Computed values

| crystal | space group | case | functional | remark | result |
|---|---|---|---|---|---|
| PtNi$_2$ | #65 | - | LDA | - | density of electronic states g(E) within roughly 0.4 eV on either side of the Fermi level 1.594 states/eV per atom; spin polarization around the Fermi energy -32.70 %; maximum spin magnetic moment on a single atom 0.568 Bohr magnetons; E − E(I4/mmm ordering) -38.91 meV per atom |
| SrLiSn | #194 | - | GGA-PBEsol | - | density of electronic states g(E) within roughly 0.4 eV on either side of the Fermi level 0.227 states/eV per atom |
| Ir$_4$CoCu$_4$Al$_7$ | #35 | -2.25% biaxial strain parallel to (100), zero out-of-plane strain | LDA | - | density of electronic states g(E) within roughly 0.4 eV on either side of the Fermi level 0.436 states/eV per atom; spin polarization around the Fermi energy -33.74 %; maximum spin magnetic moment on a single atom 1.258 Bohr magnetons; strain energy 20.33 meV per atom; avg. in-plane stress (+ = tension) -11.76 GPa |
| VW2MoSi8 | Cmmm | - | GGA-PBEsol | doubtful: the average over energy may be far from the value at the Fermi level itself, and can even change the other way | density of electronic states g(E) within roughly 0.4 eV on either side of the Fermi level 0.252 states/eV per atom |
| W$_5$Mo$_2$N$_7$ | #187 | at a pressure of 2 GPa | GGA-PBEsol | - | density of electronic states g(E) within roughly 0.4 eV on either side of the Fermi level 0.517 states/eV per atom |
| WMo$_2$N$_3$ | #36 | - | optB88-vdW | - | density of electronic states g(E) within roughly 0.4 eV on either side of the Fermi level 0.474 states/eV per atom |
| Nb$_2$WMoSe$_8$ | #44 | biaxially strained by +3% in the (010) plane | PBE+D3(BJ) | doubtful | density of electronic states g(E) within roughly 0.4 eV on either side of the Fermi level 0.400 states/eV per atom |
| TaVN$_2$ | #38 | - | GGA-PBEsol | - | density of electronic states g(E) within roughly 0.4 eV on either side of the Fermi level 0.156 states/eV per atom |
| Sc$_2$Ge$_3$Se$_6$ | #160 | - | r2SCAN+rVV10 | - | density of electronic states g(E) within roughly 0.4 eV on either side of the Fermi level 0.180 states/eV per atom |
| Mo$_3$VS$_4$Se$_4$ | #156 | biaxially strained by +0.5% in the (0001) plane | LDA | - | density of electronic states g(E) within roughly 0.4 eV on either side of the Fermi level 0.207 states/eV per atom; spin polarization around the Fermi energy -5.61 %; maximum spin magnetic moment on a single atom 0.305 Bohr magnetons |
| Hf$_2$VC$_3$ | #12 | - | GGA-PBEsol | - | density of electronic states g(E) within roughly 0.4 eV on either side of the Fermi level 0.341 states/eV per atom; E − E(P2/m ordering) -46.86 meV per atom |
| Te | #12 | - | LDA | - | density of electronic states g(E) within roughly 0.4 eV on either side of the Fermi level 0.521 states/eV per atom |
| Ti$_2$HfCN$_2$ | #44 | - | BLYP | - | density of electronic states g(E) within roughly 0.4 eV on either side of the Fermi level 0.357 states/eV per atom |
| NiSe | Cmcm | on the lattice of VSe | GGA-PBEsol | - | density of electronic states g(E) within roughly 0.4 eV on either side of the Fermi level 0.808 states/eV per atom |
| VNb$_2$N$_3$ | #164 | cell parameters taken from TiNb$_2$N$_3$ | GGA-PBEsol | - | density of electronic states g(E) within roughly 0.4 eV on either side of the Fermi level 0.669 states/eV per atom; maximum spin magnetic moment on a single atom 0.000 Bohr magnetons |
| W$_6$ZnSiSe$_6$ | #174 | +0.75% [0001] uniaxial strain | LAK | - | density of electronic states g(E) within roughly 0.4 eV on either side of the Fermi level 0.284 states/eV per atom |
| PdPt$_2$Co$_3$O$_6$ | #12 | at a pressure of 16 GPa | WC | - | density of electronic states g(E) within roughly 0.4 eV on either side of the Fermi level 0.245 states/eV per atom |
| TiNb$_2$TaO$_8$ | #6 | - | r²SCAN | - | density of electronic states g(E) within roughly 0.4 eV on either side of the Fermi level 0.483 states/eV per atom |
| ScTaInC | #156 | 17% unlike-species pairs, P3m1 ordering | LAK | - | density of electronic states g(E) within roughly 0.4 eV on either side of the Fermi level 0.299 states/eV per atom |
| Au$_9$InSn$_2$ | #3 | +3.6% biaxial strain parallel to (001), zero out-of-plane strain | r²SCAN | - | density of electronic states g(E) within roughly 0.4 eV on either side of the Fermi level 0.317 states/eV per atom; avg. in-plane stress (+ = tension) 6.456 GPa |
| ZrTaC2 | Pmm2 | -1.5% biaxial strain in the (001) plane | LAK | - | density of electronic states g(E) within roughly 0.4 eV on either side of the Fermi level 0.244 states/eV per atom |
| CuCo$_3$ | #187 | at a pressure of 20 GPa | GGA-PBEsol | - | density of electronic states g(E) within roughly 0.4 eV on either side of the Fermi level 0.984 states/eV per atom; maximum spin magnetic moment on a single atom 1.469 Bohr magnetons |
| CoPtAl$_2$ | #10 | +2.25% [100]/[010] shear strain | GGA-PBE | - | density of electronic states g(E) within roughly 0.4 eV on either side of the Fermi level 0.426 states/eV per atom |
| Zr4Hf3N7 | C2/m | +1% biaxial strain in the (001) plane | vdW-DF | - | density of electronic states g(E) within roughly 0.4 eV on either side of the Fermi level 0.300 states/eV per atom |